Computed values

According to r2SCAN+rVV10 with HSE06 band edges, a vertical PbO/GaSe heterostructure of monolayers (remark: this method failed a lab check: barrier for holes) has a VBO (bottom layer relative to the top layer) of -0.945 eV.
At the r2SCAN+rVV10 with HSE06 band edges level, InSe on HfSe3 (remark: this method failed a lab check: barrier for holes) shows a VBO (bottom layer relative to the top layer) of 0.786 eV.
At the r2SCAN+rVV10 with HSE06 band edges level, a vertical SnO/PtSTe heterostructure of monolayers (remark: this method failed a lab check: barrier for holes) shows a VBO (bottom layer relative to the top layer) of 1.20 eV.
At the r2SCAN+rVV10 with HSE06 band edges level, In2Se3-oct on GeSe (remark: unreliable, as it has next to no gap; this method failed a lab check: barrier for holes) shows a VBO (bottom layer relative to the top layer) of 1.25 eV.
According to r2SCAN+rVV10 with HSE06 band edges, MoSeS on SnS2 (remark: this method failed a lab check: barrier for holes) has a VBO (bottom layer relative to the top layer) of -1.07 eV.
According to r2SCAN+rVV10 with HSE06 band edges, a vertical PtSSe/Mo$_{0.75}$W$_{0.25}$Se$_2$ heterostructure of monolayers (remark: this method failed a lab check: barrier for holes) has a VBO (bottom layer relative to the top layer) of 0.452 eV.
At the r2SCAN+rVV10 with HSE06 band edges level, a vertical Mo$_{0.25}$W$_{0.75}$Te$_2$/PtSe$_2$ heterostructure of monolayers (remark: this method failed a lab check: barrier for holes) shows a VBO (bottom layer relative to the top layer) of -0.872 eV.
According to r2SCAN+rVV10 with HSE06 band edges, YOBr on SnS2 (remark: this method failed a lab check: barrier for holes) has a VBO (bottom layer relative to the top layer) of 0.646 eV.